{"formula": "missing N atom near the interface of a Si4O5N2 film on Si(001)", "case": "1.7 Å into the amorphous Si4O5N2 from interface 1, site bonded to 3 Si, E_F at the VBM of Si, vs. N2 molecules", "xc": "HISS", "remark": "one site in one model; not checked against measurements", "formation energy, charge state +1 [eV]": 3.81}
{"formula": "CCCCC on the Ru/Si-terminated CsCl-type RuSi(110) surface", "xc": "rev-vdW-DF2", "remark": "this method missed its lab check", "energy of formation from CH4(g) and H2(g) [eV]": 10.22}
{"formula": "Rh(211) with adsorbed CH3CHC(O)CHCHC", "xc": "RPBE//rev-vdW-DF2", "remark": "the same calculation in rev-vdW-DF2 missed its lab check", "formation energy E_f with respect to gaseous CH4, H2O and H2 [eV]": 7.54}
{"formula": "ring-C6 adsorbed on Al-terminated γ-TiAl(110)", "case": "ring-C6: a ring of bare carbon atoms", "xc": "rev-vdW-DF2", "remark": "this method missed its lab check; the surface itself rearranges", "energy of formation from CH4(g) and H2(g) [eV]": 9.69}
{"formula": "cyclo[CCH2CH2CHCHCH2CH2CH] adsorbed on Ir(111) precovered with 3.9 C per nm²", "case": "A = 1.03 nm²", "xc": "optB88-vdW//rev-vdW-DF2", "remark": "the same calculation in rev-vdW-DF2 missed its lab check on clean surfaces; the layer rearranges into a higher form than its reference, and a lower one may exist; the search may have missed a lower arrangement of the layer", "energy of formation from CH4(g) and H2(g) [eV]": 6.98, "change in adsorbate binding energy from the clean surface (positive = weakened, negative = strengthened) [eV]": 0.68}
{"formula": "low-density amorphous InGaZnO4 (4.75 g/cm³) with one O atom replaced by F", "case": "O site originally coordinated by Ga (1.83 Å), Zn (2.00 Å) and In (2.06 Å), E_F at the CBM, referenced to ½F2 and ½O2", "xc": "r²SCAN", "remark": "a learned potential made the glass; not checked against measurements; one site in one model; in a larger cell the conduction band may take its electrons; includes a lasting rearrangement of the glass", "formation energy of the defect in the -1 charge state [eV]": 0.21}
{"formula": "Pt(111) with adsorbed CCHCHCHC", "xc": "r2SCAN+rVV10//rev-vdW-DF2", "remark": "the same calculation in rev-vdW-DF2 missed its lab check", "energy of formation from CH4(g) and H2(g) [eV]": 5.37}
{"formula": "HCO adsorbed on Mo/N-terminated β-Mo2N(001)", "xc": "r2SCAN+rVV10//rev-vdW-DF2", "remark": "the same calculation in rev-vdW-DF2 missed its lab check", "formation energy E_f with respect to gaseous CH4, H2O and H2 [eV]": 0.52}
{"formula": "Mo(321) with adsorbed CHCHC(C)O", "xc": "r2SCAN+rVV10//rev-vdW-DF2", "remark": "the same calculation in rev-vdW-DF2 missed its lab check", "formation energy E_f with respect to gaseous CH4, H2O and H2 [eV]": 2.80}
{"formula": "SiBr adsorbed on Si-terminated tetragonal MoSi2(112)", "xc": "optB88-vdW//rev-vdW-DF2", "remark": "the same calculation in rev-vdW-DF2 missed its lab check; the surface itself rearranges", "formation energy E_f with respect to gaseous SiH4, HBr and H2 [eV]": -1.05}
{"formula": "near-interface H interstitial at Al2O3 on GaN(0001)", "case": "2.0 Å into the amorphous Al2O3 from interface 2, the N face, (000-1), of GaN against Al2O3, bonded to 1 O at charge +1, bonded to 2 Al at charge -1, Fermi level at the VBM of GaN, against H2 molecules", "xc": "HISS", "remark": "one site in one model; not checked against measurements", "formation energy, charge state +1 [eV]": -2.08, "formation energy, charge state 0 [eV]": 2.56}
{"formula": "interstitial O in a non-crystalline In-Ga-Zn mixed oxide (In:Ga:Zn = 2:3:1 by moles of metal)", "case": "at a site where it rests at charge 0 as a peroxide ion, with O bonded to Ga at 2.11 Å, In at 2.20 Å, In at 2.54 Å, and O bonded to Ga at 2.16 Å, In at 2.17 Å, In at 2.48 Å, Fermi level at the conduction band minimum, against ½O2", "xc": "HSE06 (relaxed in HSE06)", "remark": "a learned potential made the glass; not checked against measurements, and a related check on crystals missed; one site in one model", "formation energy of the defect in the 0 charge state [eV]": 0.94}
{"formula": "Ru(0001) with adsorbed Si2", "xc": "RPBE//rev-vdW-DF2", "remark": "the same calculation in rev-vdW-DF2 missed its lab check; an adsorbate's atoms are at most weakly bonded to each other", "energy of formation from SiH4(g) and H2(g) [eV]": -1.62}
{"formula": "CHCC on the Al-terminated (001) surface of θ-phase CuAl2", "xc": "r2SCAN+rVV10//rev-vdW-DF2", "remark": "the same calculation in rev-vdW-DF2 missed its lab check; the surface itself rearranges", "energy of formation from CH4(g) and H2(g) [eV]": 4.94}
{"formula": "W(110) with adsorbed W(C6H6)", "xc": "r2SCAN+rVV10//rev-vdW-DF2", "remark": "the same calculation in rev-vdW-DF2 missed its lab check", "E_form (ref. W(s), CH4(g), H2(g)) [eV]": 6.30}
{"formula": "F_O defect in a-In-Ga-O (In/Ga = 1/1)", "case": "O site originally coordinated by two Ga (1.84, 1.86 Å) and one In (2.08 Å), Fermi level at the CBM, referenced to ½F2 and ½O2", "xc": "HISS", "remark": "a learned potential made the glass; not checked against measurements; one site in one model", "formation energy of the defect in the +1 charge state [eV]": -0.49}
{"formula": "interstitial O in amorphous In-Ga-Zn oxide (In:Ga:Zn = 2:1:1)", "case": "at a site where it rests at charge 0 as a peroxide ion, with O bonded to In at 2.12 Å, In at 2.22 Å, and O bonded to Zn at 2.01 Å, In at 2.16 Å, Fermi level at the conduction band minimum, against ½O2", "xc": "HSE", "remark": "a learned potential made the glass; not checked against measurements, and a related check on crystals missed; a single hole may be bound too weakly; one site in one model", "formation energy of the defect in the -1 charge state [eV]": 0.82}
{"formula": "AlI4(ads) on Al3Sc(111) with Al/Sc termination", "xc": "rev-vdW-DF2", "remark": "this method missed its lab check; some starts fell apart, so it may be short-lived", "E_form (ref. Al(s), HI(g), H2(g)) [eV]": -6.13}
{"formula": "CH3N(C)CH2CH2N(CH2)CH3 adsorbed on Al/Ni-terminated NiAl(110)", "xc": "RPBE//rev-vdW-DF2", "remark": "the same calculation in rev-vdW-DF2 missed its lab check", "formation energy E_f with respect to gaseous CH4, NH3 and H2 [eV]": 9.51}
{"formula": "CH2N adsorbed on Ni-terminated δ-Ni2Si(100) (axes b < a < c)", "xc": "RPBE//rev-vdW-DF2", "remark": "the same calculation in rev-vdW-DF2 missed its lab check", "formation energy E_f with respect to gaseous CH4, NH3 and H2 [eV]": 2.01}
{"formula": "near-interfacial O_i defect in an a-HfO2/a-InGaZnO4 stack", "case": "1.4 Å inside a-InGaZnO4 from interface 1, coordinated by 1 O (q = +2) or by 1 Ga and 3 Zn (q = -2), E_F = E_V of a-InGaZnO4, O2 molecule reference", "xc": "HSE", "remark": "one site in one model; includes a wider rearrangement of the stack; the defect moves or rebonds away from this site; not checked against measurements", "formation energy, charge state -1 [eV]": 3.14, "formation energy, charge state -2 [eV]": 5.00}
{"formula": "Rh(CH2CCH2)(CO)2 adsorbed at the Si-terminated (011) face of MnP-structured RhSi, with axes b < a < c", "xc": "r2SCAN+rVV10//rev-vdW-DF2", "remark": "the same calculation in rev-vdW-DF2 missed its lab check", "reaction energy to form it from solid rhodium and gaseous CH4, H2O and H2 [eV]": 5.65}
{"formula": "SiH3 on Si-precovered (15.4 nm⁻²), Si-terminated C54-TiSi2(111)", "case": "A = 1.36 nm²", "xc": "RPBE//rev-vdW-DF2", "remark": "the same calculation in rev-vdW-DF2 missed its lab check on clean surfaces; the surface itself rearranges; the layer rearranges into a lower form than its reference; the layer is metastable", "energy of formation from SiH4(g) and H2(g) [eV]": -0.46, "change in adsorbate binding energy from the clean surface (positive = weakened, negative = strengthened) [eV]": -0.48}
{"formula": "CH2C(ads) on CoSi(100) with Co/Si termination", "xc": "RPBE//rev-vdW-DF2", "remark": "the same calculation in rev-vdW-DF2 missed its lab check", "energy of formation from CH4(g) and H2(g) [eV]": 3.13}
{"formula": "N on O's site in amorphous In-Zn oxide (In:Zn = 2:1)", "case": "at an O site originally bonded to In at 2.10 Å, In at 2.18 Å, In at 2.26 Å, In at 2.26 Å, Fermi level at the conduction band minimum, against ½N2 and ½O2", "xc": "HSE06 (relaxed in HSE06)", "remark": "a learned potential made the glass; not checked against measurements, and a related check on crystals missed; one site in one model", "formation energy of the defect in the +1 charge state [eV]": 4.67, "formation energy of the defect in the 0 charge state [eV]": 4.90, "formation energy of the defect in the -1 charge state [eV]": 4.45}
{"formula": "one F atom replacing one O atom in amorphous In-Ga-Zn oxide (In:Ga:Zn atomic ratio 3:1:1)", "case": "averaged over sites, Fermi level at E_C, chemical potentials from ½F2 and ½O2", "xc": "HISS", "remark": "a learned potential made the glass; not checked against measurements; some sites trap no further electrons", "formation energy of the defect in the +1 charge state [eV]": -0.98}
{"formula": "Ir(cyclo[CCHCHCHCH])(CO)2 adsorbed on Al/Ir-terminated IrAl(110)", "xc": "r2SCAN+rVV10//rev-vdW-DF2", "remark": "the same calculation in rev-vdW-DF2 missed its lab check", "reaction energy to form it from solid iridium and gaseous CH4, H2O and H2 [eV]": 8.82}
{"formula": "interstitial F in a non-crystalline In-Ga-Zn mixed oxide (In:Ga:Zn = 2:2:1 by moles of metal)", "case": "site occupied as fluoride at defect charge -1, In cations 2.19, 2.25 and 2.56 Å from F, electron chemical potential at the CBM, ½F2 reference state", "xc": "DD-PBE0", "remark": "a learned potential made the glass; not checked against measurements; one site in one model; includes a lasting rearrangement of the glass", "formation energy of the defect in the -1 charge state [eV]": -3.84}
{"formula": "SiClI adsorbed on Si-terminated PtSi(011) (axes b < a < c)", "xc": "optB88-vdW//rev-vdW-DF2", "remark": "the same calculation in rev-vdW-DF2 missed its lab check", "formation energy relative to HCl(g), SiH4(g), HI(g) and H2(g) [eV]": -2.39}
{"formula": "missing N atom near the interface of a Si3N4 film on Si(001)", "case": "0.1 Å into the Si from interface 1, at a site bonded to 3 Si, Fermi level at the VBM of Si, against N2 molecules", "xc": "r²SCAN", "remark": "one site in one model; not checked against measurements", "formation energy, charge state +1 [eV]": 3.57, "formation energy, charge state 0 [eV]": 3.67, "formation energy, charge state -1 [eV]": 4.22}
{"formula": "V_Si near the 4H-SiC/SiO2 interface, SiO2 on both polar faces", "case": "0.7 Å into the 4H-SiC from interface 1, the Si face, (0001), of 4H-SiC against SiO2, at a site bonded to 3 C + 1 O, Fermi level at the VBM of 4H-SiC, against Si", "xc": "HISS", "remark": "one site in one model; the defect moves or rebonds away from this site; includes a wider rearrangement of the stack; not checked against measurements", "formation energy, charge state +2 [eV]": 3.57, "formation energy, charge state +1 [eV]": 4.95, "formation energy, charge state 0 [eV]": 7.64}
{"formula": "cyclo[CH(SiCl)CHCHCHCH] adsorbed on Ni/Si-terminated NiSi(010) (axes b < a < c)", "xc": "r2SCAN+rVV10//rev-vdW-DF2", "remark": "the same calculation in rev-vdW-DF2 missed its lab check", "formation energy relative to HCl(g), SiH4(g), CH4(g) and H2(g) [eV]": 2.97}